Compound  System  Method  Remark  Isotropic component of the ¹⁷⁷Hf hyperfine tensor [MHz]  Dipolar ¹⁷⁷Hf hyperfine coupling constant T (A∥ = a_iso + 2T) [MHz]
baddeleyite-type hafnium oxide  Zr-O pair (Zr_Hf–O_i), charge +1, spin 1/2, about C1 symmetry, nucleus: Hf with 8 O at 2.06 to 2.58 Å, 2.58 Å from the atom with the most spin  r²SCAN on HSE06 geometries  this charge is never the stable one; the isotropic part lacks core polarization  -4.46  -0.19